Computed values

| Compound | Symmetry | Theory | Result |
|---|---|---|---|
| KIn7Nb8F48 | R-3 | HSE | calculated band gap Eg 3.81 eV |
| orthorhombic YSbSe3 | Pnma | r2SCAN+rVV10 | crystal density 5.73 g cm⁻³; energy above the lowest-energy combination of other phases 54 meV per atom; cohesive energy (E_coh) 4.24 eV per atom |
| orthorhombic AgZnInTe3 | C222_1 | r2SCAN+rVV10 | enthalpy of formation -0.39 eV per atom |
| CsMo3S3 | P63/m | r²SCAN | crystal density 5.05 g cm⁻³; energy above the lowest-energy combination of other phases -64 meV per atom; cohesive energy (E_coh) 4.75 eV per atom |